Simulation summary

WTi3Si3Ge in Pm, biaxial ε∥ = -1.2%, (001) plane by r²SCAN => longest distance from Si to its first shell of neighbours 2.982 Å, strain normal to the (001) plane 0.855 %
AlB3N3As in P3m1 by GFN1-xTB (tight binding) => density of states within about 0.2 eV of the Fermi level 0.058 states/eV per atom
ordered Sn0.375Si0.625 in C2/c by GGA-PBE => volume 25.7 Å³ per atom
PtHgIn in P3m1, biaxial ε∥ = -3.6%, (0001) plane by r²SCAN => computed band gap 0.00 eV